1. hydroxylated (101) face of α-cristobalite SiO2 with 4.9 OH nm⁻² present as single silanols, band of the Ga-O stretch of O bonded to Ga and Hf (the higher in wavenumber of 2 such; one mode per cell) at the reacting site after the step Hf-O-H* + GaMe3 → Hf-O-GaMe2* + CH4 (earlier: HfCl4 binds at O-H and loses Cl as HCl, then H2O replaces the grafted group's Cl with OH, releasing HCl (three times)), 1.6 nm² cell: r²SCAN+rVV10 (remark: not checked against measurements; the product may have lower forms) infrared intensity (per cell, field normal to the surface) 38 km/mol